free-standing HfO2 slab (parent phase: monoclinic P21/c, orientation: (-111), cation layers: 3), H2O adsorbed on both faces, 4 per 44 Å² on each by r2SCAN+rVV10 (remark: not checked against measurements; some molecules are loosely bound and turn easily; sensitive to the arrangement of H) -> abs(E_vac(top face) − E_vac(bottom face)) 0.00 eV